When the Cu_Ru-C_i pair in cubic RuAl in No. 221 (CsCl prototype, 108-site supercell, pair distance 3.73 Å, 1 common host neighbour, C coordinated by 2 Al and 4 Ru) is calculated with PBEsol on rescaled r2SCAN geometries (remark: not checked against measurements), the binding energy (positive for attraction) is -0.125 eV.
When WOI3* → WI3* + O* on W(110) is calculated with RPBE//rev-vdW-DF2 (remark: this method puts whole depositions too far uphill; a bond is so stretched that an adsorbate may be little more than its pieces), the ΔEr (each adsorbed species calculated separately) is -1.03 eV.
We ran dielectric-dependent range-separated hybrid r2SCAN on 4% biaxially tensile-strained free-standing ML 2H-WS2 containing one P_S defect (remark: such values missed their lab check) and found that its acceptor ionization energy (0/-) is 0.86 eV, its transition level ε(0/-) measured down from the CBM is 1.05 eV and its defect level ε(0/-1) with respect to the vacuum level is -5.31 eV.
When hexagonal MoTe2 (2H, P63/mmc) with 6.25% N occupancy of the Te site (1.6×10²¹ N atoms/cm³) (periodically doped bulk layered solid, neutral dopants, cell held at the pristine r2SCAN+rVV10 size and shape, no spin-orbit interaction) is calculated with LAK on r2SCAN+rVV10 geometries (remark: not checked against measurements), the computed lowest in-gap IB mean energy, E − E_VBM is 0.63 eV, the computed bottom of the lowest impurity band in the gap, above the valence band edge is 0.31 eV, the computed EIB,top − E_VBM for the lowest in-gap impurity band is 1.25 eV, the filling of the lowest impurity band in the gap is 50 %, the fraction on N of the lowest impurity band in the gap is 3 % and the weight on N neighbor sites of the lowest-lying impurity band in the gap is 66 %.
We ran rev-vdW-DF2 on an InSe multilayer of 4 layers with stacking sequence AbbA, CaaC, AbbA, BaaB (sites labeled bottom to top, uppercase for anions and lowercase for cations) (remark: not checked against measurements; sensitive to the choice of valence shells) and found that its interlayer binding energy per van der Waals gap is 15.74 meV/Å².
We ran DD-PBE0 on HSE06 geometries on a Li substitutional in diamond (C) (charge +1, spin 1, about C3v symmetry, nucleus: C with 4 C at 1.53 to 1.55 Å, 2.33 Å from the atom with the most spin, mean of 6 alike) (remark: may be spin-contaminated) and found that its isotropic ¹³C hyperfine coupling constant is 14.1 MHz, its anisotropic ¹³C HFC A_aniso (A∥ = A_iso + 2A_aniso) is 2.97 MHz and its integrated spin magnetization in the atom's Voronoi volume is 0.043 electrons.
We ran optB88-vdW//rev-vdW-DF2 on the reaction Si3H8* → SiH3SiH2SiH2* + H* on Co/Si-terminated CoSi(100) precovered with 2.6 acac per nm² (1.56 nm² cell, acac: acetylacetonate) (remark: the same calculation in rev-vdW-DF2 missed its lab check on clean surfaces' barriers; an adsorbate has partly split; it may split as it lands) and found that its forward activation barrier from the adsorbed reactant is 0.57 eV.
We ran DFT (r2SCAN) on an O atom (bonded to 2 In and 2 Zn; 3.55 Å from the defect) at an O vacancy (charge +2; the missing O was bonded to 2 In and 2 Zn; nearest metals In at 2.4 Å, In at 2.4 Å, Zn at 2.5 Å, Zn at 2.5 Å and Zn at 2.8 Å) in In-Zn-O in the amorphous phase (In:Zn at. ratio 1:2) (remark: such values missed their lab check; a learned potential made the glass; includes a lasting rearrangement of the glass) and found that its NQCC C_Q for ¹⁷O is -2.30 MHz and its EFG asymmetry parameter η is 0.75.